First-principles data

Within transition-state theory on r²SCAN+rVV10, a single W adatom on the W_0.75Sn_0.25 surface alloy on W(110) (alloyed in the top layer only) (remark: not checked against measurements; the added element's arrangement is assumed; the prefactor is assumed, and may be tenfold off) is found to have an exchange rate per path with a surface atom at 25 °C of 1.7e-22 s⁻¹, an exchange rate per path with a surface atom at 100 °C of 1.2e-15 s⁻¹, an exchange rate per path with a surface atom at 250 °C of 7.9e-08 s⁻¹ and an exchange rate per path with a surface atom at 400 °C of 0.0017 s⁻¹.
Within transition-state theory on r²SCAN+rVV10, one Ru adatom on the Cu(100) surface biaxially compressed by 3% (remark: not checked against measurements; the prefactor is assumed, and may be tenfold off) is found to have an exchange rate per path with a surface atom at 25 °C of 0.00016 s⁻¹, an exchange rate per path with a surface atom at 100 °C of 0.31 s⁻¹, an exchange rate per path with a surface atom at 250 °C of 1800 s⁻¹ and an exchange rate per path with a surface atom at 400 °C of 210000 s⁻¹.